{"formula": "orthorhombic CsCaThF7", "sg": "Amm2, No. 38", "xc": "an estimate of Eu²⁺'s light (r2SCAN+U ΔSCF and a learned potential's force constants)", "estimated Stokes shift of divalent europium luminescence [eV]": 0.44, "est. emission FWHM (Eu²⁺, 300 K) [meV]": 276}